{"compound": "monoclinic HfO2(-111), OH-terminated with 2.3 terminal and 2.3 bridging groups per nm², where Cl substitutes for OH at 0.8 per nm²", "system": "recoil ejection of Hf from the surface, Hf kicked along the outward surface normal, bonded by 6 Hf-O and 1 Hf-Cl bonds, 1.91 Å beneath the topmost atom, 1.31 nm² supercell, T = 0 K", "method": "r²SCAN molecular dynamics", "remark": "not checked against measurements", "estimated residual outward kinetic energy of HfClO(OH) after escape, for a recoil energy of 23.75 eV [eV]": 1.69, "estimated residual outward kinetic energy of HfClO(OH) after escape, for a recoil energy of 35.21 eV [eV]": 12.19}